Simulation summary

According to GW (G0W0 from LDA), NaMgAs (P4/nmm) (at 2 GPa) has a calculated minimum direct band gap of 1.888 eV.